DFT results

At the BLYP level, RbKNaSb in P63mc shows a K_0 of 11 GPa.
When unstrained Ga0.5In0.5P (alloy, F-43m) is measured, the band gap is 1.85 eV (direct). At the DFT-HSE06 level, CuAu-ordered InGaP2 in P-4m2 (-1% uniaxial strain along [001]) shows a calculated smallest direct gap of 1.831 eV.
According to MS0, ordered MgS0.25Te0.75 in Pmm2 has an enthalpy of formation of -1.10 eV per atom.
At the DFT-r2SCAN level, LaMo2B2N in I4/mmm shows an atomic volume of 13.6 Å³/atom.
At the DFT-PBEsol level, Ti2Mo3WC3 in P3m1 shows a DOS within ~0.2 eV of E_F of 0.507 states/eV per atom, an arithmetic mean of the Voigt and Reuss shear moduli of 131.7 GPa, a Hill-averaged Young's modulus of 336.8 GPa, an elastic stiffness constant C11 of 477.1 GPa, an elastic stiffness constant C12 of 126.9 GPa and an elastic stiffness constant C13 of 153.7 GPa.
According to OFR2, Sc2AuAg in P4/mmm has a DOS within ~0.2 eV of E_F of 0.702 states/eV per atom and a Fermi velocity averaged over the Fermi surface of 4.626 10⁵ m/s.
At the DFT-HSE06 level, CaRh2GaSi (calcium rhodium gallium silicide) in I4mm (at 5 GPa) shows a calculated E_g of 0.00 eV.
According to DFT-HSE06, intermetallic Mo2RuNi in Pmmm has an enthalpy of formation of 0.10 eV per atom.